NiN2O2F4 [C2/m] (start: HSE06) was studied in G0W0@HSE06, where its G₀W₀(HSE06) fundamental gap equals 3.74 eV, its minimum spin-conserving direct band gap (HSE06+G0W0) equals 3.76 eV, its CBM spin splitting ΔE$_{CBM}$ (G₀W₀/HSE06) equals 0.00 eV and its exchange splitting of the valence band maximum from G0W0 on top of HSE06 equals 0.00 eV.